DFT results

crystal & space group & system & functional & remark & result \\
\hline
L21 Fe$_{2}$TiSi & - & - & r2SCAN & - & volume 11.4 Å³ per atom \\
ilmenite-type SnCaO$_{3}$ & - & (0001) in-plane biaxial strain of -4.5%, no out-of-plane cell relaxation & TPSSh & - & calculated smallest direct gap 5.274 eV \\
Mn$_{2}$GeAl & P4/mmm & - & HSE06 & doubtful: it includes the strain energy of another functional's geometry & formation energy 0.36 eV per atom \\
PdZr$_{2}$S$_{6}$ & P-1 & - & HSE06+D3 & - & calculated band gap 1.50 eV \\